| crystal | space group | theory | net magnetic moment μ [μB per atom] |
|---|---|---|---|
| RbPbNb3MoO12 | Cm | r2SCAN meta-GGA | 0.0 |